At the GW (G0W0 from PBE) level, Sc2Ti2O7 (C2/m) shows a calculated band gap of 5.72 eV. According to MACE-MPA-0 (machine-learned potential), InAl4As4Sb (Imm2) (+2.4% uniaxial strain along [100]) has a strain energy of 3.447 meV per atom and an applied uniaxial stress (σ > 0 for tension) of 1.779 GPa. At the SevenNet-l3i5 (machine-learned potential) level, GaAlO3 (R3c) (+3% uniaxial strain parallel to [0001]) shows a strain energy of 8.595 meV per atom and an applied uniaxial stress (σ > 0 for tension) of 9.850 GPa. At the PBEsol level, TaW2Mo3 (Pm) (ε = +1.5% along [100], all other strain components zero) shows a mean density of states in a window of roughly ±0.2 eV centred on EF of 0.449 states/eV per atom, a strain energy of 4.368 meV per atom and an applied uniaxial stress (σ > 0 for tension) of 6.084 GPa. At the vdW-DF-cx level, nickel digermanide (Cmce) ((001)-plane biaxial strain: +1%) shows a volume per atom of 15.3 Å^3/atom. According to LDA, a sheet of ordered ZrPCl0.5Br0.5 (remark: doubtful: the gap is so narrow that the bands may be crossed or inverted) has a calculated lowest direct bandgap of 0.832 eV. At the LDA level, ordered Ga0.75Al0.25N (P3m1) shows an a of 3.140 Å, a unit-cell parameter c of 10.21 Å, a ρ_calc of 5.568 g/cm^3, a mean nearest-neighbour distance of 1.911 Å, a shortest center-to-vertex distance in the Ga coordination polyhedron of 1.922 Å and a longest Ga–X distance (X = first-shell neighbor) of 1.943 Å. At the PBEsol level, rock-salt SiC (Fm-3m) (+3% biaxial strain in the (001) plane) shows a lowest zone-center optical phonon frequency (negative if imaginary) of 216.2 cm^-1.